Computed values

## LaCu2Si2 (I4/mmm, no. 139), ε_[110] = +4.5%, uniaxial
r2SCAN meta-GGA results
average volume per atom: 17 Å³/atom

## Zr2PtNi (Amm2, no. 38), +0.75% isotropic strain within the (001) plane
GGA-PBEsol results
average volume per atom: 18 Å³/atom

## BiSb3SeTe5 (Cm, no. 8), -2.4% isotropic strain within the (100) plane
PBE+D3(BJ) results
average volume per atom: 30 Å³/atom

## ordered Ge0.5Sn0.5O2 (P-4m2, no. 115)
GGA-PBE results
average volume per atom: 11 Å³/atom